Calculated properties

InSc6N7 [R-3m], +3% biaxial strain in the (0001) plane / GGA-PBEsol (remark: doubtful) / ΔE vs. the undeformed cell: 28.27 meV atom⁻¹
ordered PdGe0.5Si0.5 [Pmc21], +1.5% shear strain between [001] and [010] / SevenNet-0 (machine-learned potential) / ΔE vs. the undeformed cell: 0.422 meV atom⁻¹ / tangential stress: 0.576 GPa